Compound; Space group; Method; Result
Li5Ni7O12; C2; r2SCAN; ΔE_f -1.48 eV atom⁻¹
Al₇V₂₄BO₇₂; P-1; r2SCAN; "ρ 2.85 g/cc; E_compound − E_competing phases 39 meV per atom; atomization energy per atom 5.94 eV atom⁻¹"